| compound | case | functional | remark | infrared intensity (per cell, field normal to the surface) [km/mol] |
|---|---|---|---|---|
| alpha-cristobalite SiO2 (101) surface carrying 4.9 × 10¹⁴ single silanols/cm² | band of the O-H stretch of weakly hydrogen-bonded OH bonded to Si (the lower in wavenumber of 2 such; 2 modes per cell) at the reacting site before the step O-H* + HfCl4 → O-HfCl3* + HCl, simulation cell of 1.6 nm² | r2SCAN+rVV10 | not checked against measurements | 37 |